Simulation summary

Calculations on RuPt$_7$ (space group Fm$\bar{3}$m) with r2SCAN meta-GGA yield a density of states within about 0.2 eV of the Fermi level of 1.535 states/eV per atom. Calculations on CdI2-type NiO$_2$ (+1.2% shear deformation between [1$\bar{1}$00] and [0001]) with MACE-MPA-0+D3(BJ) (machine-learned potential) (remark: doubtful: it relaxed to a cell whose proportions differ from the given one's by over 8%) yield an energy relative to the unstrained cell of 0.276 meV/atom and a shear stress of 0.633 GPa. With PET-MAD-S 1.6 (machine-learned potential), we obtain for CaHe2SnF6 (space group Fm-3m) a shear modulus (Hill average) of 21.64 GPa, a Young's modulus (Hill average) of 57.38 GPa, an elastic constant C11 of 142.8 GPa, an elastic constant C12 of 10.99 GPa, an elastic constant C44 of 7.89 GPa and a Poisson's ratio (Hill average) of 0.326. With DFT (PBEsol), we obtain for ordered Mg$_{0.5}$Zn$_{1.5}$Cu (space group P6/mmm) (remark: without LO-TO splitting) a highest zone-center phonon of 306 cm⁻¹. Calculations on MgSc3Ir2 (space group P4/mmm) with DFT (PBEsol) yield a formation energy of -0.71 eV per atom. With r2SCAN+D3(BJ), we obtain for ZrTiPtSe6 (space group P3m1) (remark: without LO-TO splitting) a highest zone-center phonon of 286 cm⁻¹. Calculations on TiSnO$_4$ (space group I4$_1$/amd) (keeping the HfSnO$_4$ lattice) with BEEF-vdW yield a calculated band gap of 2.12 eV. With r2SCAN+SOC, we obtain for HfMnAu4 (space group P4/mmm) a density of states within about 0.2 eV of the Fermi level of 0.330 states/eV per atom, a largest spin moment on one atom of 4.195 μB and a largest orbital moment on one atom, in size of 0.009 μB. Calculations on Zr$_2$S$_4$Br$_3$Cl (space group P1) with BEEF-vdW yield a formation energy of -1.38 eV per atom. Calculations on Ag2CuTaTe4 (space group P-42m) with r2SCAN meta-GGA yield a lattice constant a of 6.398 Å, a lattice constant c of 6.036 Å, a density of 6.523 g/cm³, a mean distance to the nearest neighbour of 2.637 Å, a shortest distance from Te to its first shell of neighbours of 2.575 Å and a longest distance from Te to its first shell of neighbours of 2.772 Å. With r2SCAN meta-GGA, we obtain for BaBO3 (space group P1) (remark: without LO-TO splitting) a highest zone-center phonon of 1423 cm⁻¹. With SCAN, we obtain for CdZn$_3$Se$_2$Te$_2$ (space group Pm) (under biaxial strain of -3.6% in the (010) plane) a calculated band gap of 0.88 eV. Calculations on K$_2$Sn$_2$Se$_5$O (space group P1) with MACE-MPA-0 (machine-learned potential) (remark: without LO-TO splitting) yield a highest zone-center phonon of 495 cm⁻¹. With CAM-B3LYP, we obtain for In$_2$GaAlAs$_4$ (space group R3m) a calculated band gap of 3.06 eV. With HSE06 hybrid DFT, we obtain for La4Cu2LiZnSi4 (space group Imm2) a calculated band gap of 0.00 eV. With DFT (PBEsol), we obtain for KZrPO5 (space group C2/c) a lowest optical phonon at the zone centre (negative if imaginary) of 38.25 cm⁻¹, a mean electronic relative permittivity of 3.485 and a long-wavelength refractive index (mean over directions) of 1.867. Calculations on ZrIrP (space group F$\bar{4}$3m) with PET-OMAD-S (machine-learned potential) yield a longitudinal speed of sound in a polycrystal of 5.401 km/s, a transverse speed of sound in a polycrystal of 2.292 km/s and an elastic Debye temperature of 295.4 K. With HSE06 hybrid DFT, we obtain for Y$_2$Ga (space group I4/mcm) a density of states within about 0.2 eV of the Fermi level of 1.124 states/eV per atom. Calculations on ordered Hg$_{0.5}$Zn$_{0.5}$Se (space group Cm) (P = 4 GPa) with DFT (PBEsol) (remark: without LO-TO splitting) yield a highest zone-center phonon of 242 cm⁻¹. Calculations on B$_5$N$_3$As$_2$ (space group Imm2) (keeping the B$_5$N$_3$P$_2$ lattice) with r2SCAN meta-GGA yield a density of states within about 0.2 eV of the Fermi level of 0.032 states/eV per atom. Calculations on ordered Ta$_{0.5}$Nb$_{0.5}$Mo$_4$ (space group Cmmm) with vdW-DF3-opt1 yield a volume of 15.8 Å³ per atom. With DFT (PBEsol), we obtain for SrCaIn2Sn8 (space group No. 12) a bulk modulus of 43 GPa. With DFT (PBEsol), we obtain for Sr4Bi2O (space group I4/mmm) a highest zone-centre vibration of the computed cell of 274.8 cm⁻¹. Calculations on Al$_4$NAs$_3$ (space group Amm2) with HSEsol yield a lowest optical phonon at the zone centre (negative if imaginary) of 67.94 cm⁻¹. With DFT-LDA, we obtain for Sr$_2$CaO$_3$ (space group P$\bar{3}$m1) a hole mass (harmonic mean over directions) of 0.816 m_e, a shear modulus (Hill average) of 68.27 GPa, a Young's modulus (Hill average) of 169.8 GPa, an elastic constant C11 of 194.8 GPa and an elastic constant C12 of 64.24 GPa. Calculations on BaCdAg$_2$Zn (space group F222) with DFT (PBEsol) (remark: doubtful: it relaxed to a cell whose proportions differ from the given one's by over 8%) yield a bulk modulus of 51 GPa. With MACE-MPA-0 (machine-learned potential), we obtain for monoclinic BaCO$_3$ a formation energy of -2.44 eV per atom. In the lab, BaCO3 (witherite, Pnma) shows a formation enthalpy of -284.2 kcal/mol, or -2.465 eV/atom (298 K). Calculations on YInNb$_2$O$_8$ (space group P2) with DFT-LDA yield a hole mass (harmonic mean over directions) of 1.788 m_e. Calculations on ordered RbCl$_{0.25}$Br$_{0.75}$ (space group Pm$\bar{3}$m) with BEEF-vdW (remark: without LO-TO splitting) yield a highest zone-center phonon of 94 cm⁻¹. With DFT-LDA, we obtain for TiTaC (space group R3m) a volume of 13.0 Å³ per atom. With PET-OMat-S (machine-learned potential), we obtain for wolframite-type ScTaO$_4$ (space group P2/c) (uniaxial strain ∥ [010]: -3%, transverse dimensions constant) an energy relative to the unstrained cell of 8.785 meV/atom and a uniaxial stress, positive in tension of -7.992 GPa. Calculations on Ti2Ru4NiAl3 (space group P4mm) with r2SCAN meta-GGA yield a density of states within about 0.2 eV of the Fermi level of 0.431 states/eV per atom.